At the HSE06+D3 level, trigonal In2Ca2S5 in P-3m1 (ε_biax = -0.8% in the (0001) plane) (remark: without LO-TO splitting) shows a maximum zone-center phonon frequency (no LO-TO splitting) of 428 cm⁻¹.